BEEF-vdW gives the neutral V_Mn defect in Mn-Fe-Ni compound MnFe3Ni4 [P2/m] (32-atom cell, from the pure elements) (remark: doubtful: it includes the strain energy of another functional's geometry) a defect formation energy of 0.92 eV.

HSE03 gives a (110) thin film of scandium ruthenium silicide Sc4Ru3Si (about 9 Å thick (on the ordered crystal's own axes), with Ni for the outermost Ru) a DOS within ~0.2 eV of EF of 0.513 states/eV per atom.

DFT-LDA gives the zirconium titanium tin telluride Zr2TiSnTe8 [P2/m] a calculated energy gap of 0.00 eV.

WC gives the Ta-W-Nb-Mo compound Ta2W6NbMo [Amm2] (remark: doubtful: it includes the strain energy of another functional's geometry) a mixing enthalpy with respect to Fmm2 TaW3Mo and Fmm2 TaW3Nb of -16.31 meV/atom.

HSE predicts that the In_Si defect in monoclinic Cu2SiS3 (1 in 6) (remark: doubtful: it includes the strain energy of another functional's geometry) has an energy of substitution of 0.94 eV.

N12-SX predicts that Co substituting for In in spinel CdIn2O4 [Fd-3m] (1 in 8) has a calculated maximum gap around the Fermi energy of 2.722 eV and a calculated occupied-unoccupied gap of 2.722 eV.

r²SCAN predicts that the MgHg4SeTe4 (010) surface [Imm2] (4.6 Å film) has a surface energy per unit area of 0.18 J m⁻².

r2SCAN+SOC predicts that the Zr-Ta-Nb compound ZrTa5Nb4 [P4/mmm] (remark: doubtful: it includes the strain energy of another functional's geometry) has a ΔHf of 0.04 eV per atom.

HSE predicts that the (001) face of La-Au compound La2Au [Pnma] (4.7 Å film) (remark: doubtful: it includes the strain energy of another functional's geometry) has a surface energy per unit area of 0.73 J m⁻².

r²SCAN predicts that the N_Ge defect (site 13 of 14) in ordered Sn0.0625Ge0.875Si0.0625 [P3m1] (1.79% N) has an a-axis lattice constant of 4.016 angstrom, a unit-cell edge length c of 26.31 angstrom, a mean distance between the dopant and its 4 nearest neighbours of 2.135 angstrom and a per-atom volume change ΔV/V0 of -1.742 %.

TM predicts that Ge substituting for Pb (6-fold site) in Pd3Pb2Se2 [R-3m] (1 in 8) (remark: doubtful: it includes the strain energy of another functional's geometry) has an energy of substitution of 0.79 eV.

OFR2 gives the neutral V_Ti defect (next to 6 Al and 6 Ti) in Ti-Cu-Al compound Ti2CuAl3 [P3m1] (24-atom cell) a DOS within ~0.4 eV of EF of 0.714 states/eV per atom.

PET-MAD-S 1.6+D3(BJ) (machine-learned potential) predicts that a two-dimensional crystal of In5GaTeSe5 [Cm] (1 layer) has a cleavage energy of 0.28 J m⁻².

r²SCAN gives the calcium niobium nickel arsenide Ca2NbNi3As4 [C222] an a-axis lattice constant of 5.833 angstrom, a cell length b of 5.846 angstrom and a unit-cell edge length c of 10.11 angstrom.

HSE predicts that the (11-20) face of Sc-Pt-Au-Zn compound Sc4PtAu2Zn [R-3m] (11.7 Å film) has a DOS within ~0.2 eV of EF of 0.520 states/eV per atom.

r²SCAN predicts that the Sc_Ag defect in chalcopyrite AgInS2 [I-42d] (1 in 8) has an energy of substitution of -1.42 eV.

PET-MAD-S 1.6 (machine-learned potential) gives the rock-salt GaTe (001) surface [Fm-3m] (11.6 Å film) a surface energy per unit area of 0.19 J m⁻².

optPBE-vdW predicts that the Pd_Ni defect (site 2 of 2) in Ni-Cu-Al compound Ni2CuAl4 [C2/m] (12.5% Pd) (remark: doubtful) has a DOS within ~0.4 eV of EF of 0.307 states/eV per atom.

r²SCAN gives the Hf_Y defect in Y-Pd-Ga compound Y2PdGa7 [C222] (1 in 6) a DOS within ~0.4 eV of EF of 0.304 states/eV per atom.

MS0 predicts that the Ag3AsS4 (100) surface [Pmn2_1] (7.7 Å film) has an ionization potential of 5.95 eV.

GGA-PBEsol gives Nb4VTl [Amm2] a volume of 17.5 A^3/atom.

HSE gives the Bi_Mn defect in Ge2MnTe4 [R-3m] (1 in 4) a total spin magnetic moment of the cell of 11.62 Bohr magnetons and a largest atomic spin magnetic moment of 4.363 Bohr magnetons.

DFT-LDA gives the La-Ir-Ni compound La2Ir2Ni [Immm] a DOS within ~0.2 eV of EF of 0.511 states/eV per atom.

HSE predicts that the BaAg2GeS4 (001) surface [I222] (4.0 Å film) has an ionization potential of 6.26 eV.